We ran HSE06//r2SCAN+rVV10 on initially bare 4H-SiC(11-20), after adsorbing 1.9 Cl per nm² (1.07 nm² cell) (remark: r2SCAN+rVV10 missed its lab check on level shifts) and found that its modification-induced vacuum level shift, measured against the potential deep inside the slab is 0.26 eV.

When α-quartz SiO2(10-10) with 7.6 vicinal silanols per nm², after adsorbing 0.8 HCl per nm² (surface unit cell of 1.31 nm²) is calculated with HSE06//r2SCAN+rVV10, the modification-induced vacuum level shift, measured against the potential deep inside the slab is 0.15 eV.

We ran HSE06//r2SCAN+rVV10 on restructured a-Al2O3 with F after substituting 2 F for each of 3.6 O atoms per nm² (surface unit cell of 1.11 nm²) (remark: a rebuilt layer, which a real surface needn't reach; one patch of a glass that a learned potential made) and found that its modification-induced vacuum level shift, measured against the potential deep inside the slab is -0.23 eV.

We ran r2SCAN+rVV10 on the clean rutile SnO2(110) surface after O → 2 Br exchange at 2.3 O sites per nm² (surface unit cell of 1.29 nm²) (remark: sensitive to the slab's thickness) and found that its modification-induced vacuum level shift, measured against the potential deep inside the slab is 0.10 eV.

When tetragonal SrTiO3(001) in a reconstructed, hydroxylated SrO-terminated form with OH shared between two Sr and lattice OH, after adsorption of 6.6 HF nm⁻² (surface unit cell of 1.21 nm²) is calculated with r2SCAN+rVV10 (remark: a rebuilt layer, which a real surface needn't reach), the modification-induced vacuum level shift, measured against the potential deep inside the slab is 1.37 eV.

We ran RPBE//r2SCAN+rVV10 on initially bare InP(110), after adsorbing 8.2 Br per nm² (1.47 nm² cell) (remark: a rebuilt layer, which a real surface needn't reach; r2SCAN+rVV10 missed its lab check on level shifts) and found that its modification-induced vacuum level shift, measured against the potential deep inside the slab is 1.58 eV.

When a rearranged form of bare monoclinic ZrO2(001), after replacing 11.2 O per nm² by S (surface unit cell of 1.07 nm²) is calculated with RPBE//r2SCAN+rVV10 (remark: a rebuilt layer, which a real surface needn't reach), the modification-induced vacuum level shift, measured against the potential deep inside the slab is 0.51 eV.

When fluorinated anatase TiO2(101), with 5.2 terminal F and 5.2 bridging F per nm², after adsorbing 0.9 HF per nm² (surface unit cell of 1.16 nm²) is calculated with r2SCAN+rVV10, the modification-induced vacuum level shift, measured against the potential deep inside the slab is -0.05 eV.

When GaN(10-10) with one OH on each top Ga and one H on each top N, after 6.1 OH per nm² are replaced by Cl (surface unit cell of 0.99 nm²) is calculated with HSE06//r2SCAN+rVV10, the modification-induced vacuum level shift, measured against the potential deep inside the slab is 1.25 eV.

When partially F-substituted Ge(111):H (one H per top Ge atom, 7.2 H nm⁻² exchanged for F) (surface unit cell of 1.25 nm²) is calculated with RPBE//r2SCAN+rVV10 (remark: r2SCAN+rVV10 missed its lab check on level shifts), the modification-induced vacuum level shift, measured against the potential deep inside the slab is 2.65 eV.

When C(100)-(2×1):H diamond, one H per dimer atom, loaded with 3.0 adsorbed HCl per nm² (surface unit cell of 1.01 nm²) is calculated with RPBE//r2SCAN+rVV10 (remark: a rebuilt layer, which a real surface needn't reach; r2SCAN+rVV10 missed its lab check on level shifts), the modification-induced vacuum level shift, measured against the potential deep inside the slab is 0.72 eV.

When AlN(10-10), with one F on each top Al and one H on each top N, after replacing 3.2 N per nm² by 3 F each (0.93 nm² cell) is calculated with rev-vdW-DF2//r2SCAN+rVV10 (remark: a rebuilt layer, which a real surface needn't reach), the modification-induced vacuum level shift, measured against the potential deep inside the slab is 0.92 eV.

When the pristine monoclinic WO3(001) slab after adding 2.8 HBr per nm² as adsorbate (surface unit cell of 1.08 nm²) is calculated with rev-vdW-DF2//r2SCAN+rVV10, the modification-induced vacuum level shift, measured against the potential deep inside the slab is -0.01 eV.